Ti-Ta-Al compound Ti₄TaAl₅ [P4/mmm] | SevenNet-l3i5 (machine-learned potential) | bulk modulus B0: 119 GPa